{"compound": "an isolated pair of neutral Be and Zr atoms", "system": "lowest electronic state found, positive if the Zr end is positive", "method": "scalar-relativistic r2SCAN", "dipole moment (0.1 Å apart) [D]": 0.67, "dipole moment (0.125 Å apart) [D]": -0.60, "dipole moment (0.15 Å apart) [D]": -0.71, "dipole moment (0.2 Å apart) [D]": -2.09, "dipole moment (0.25 Å apart) [D]": 0.39, "dipole moment (0.3 Å apart) [D]": 0.34}
{"compound": "Cr on W's site in free-standing monolayer 2H-WS2", "method": "rev-vdW-DF2", "remark": "not checked against measurements", "formation energy when neutral (from bcc Cr and bcc W) [eV]": 0.56}
{"compound": "solution-phase Si(OH)F₂-H (in H2O)", "system": "starting species, no attack yet on the dash-marked bond", "method": "B3LYP-D4/C-PCM", "Si-H distance (bond to the leaving group) [Å]": 1.456}
{"compound": "the reaction Mo(OH)Cl4* → MoOCl4* + H* on Mo/Si-terminated tetragonal MoSi2(110)", "method": "r2SCAN+rVV10//rev-vdW-DF2", "remark": "the same calculation in rev-vdW-DF2 missed its lab check", "activation barrier from the adsorbed reactant [eV]": 1.57}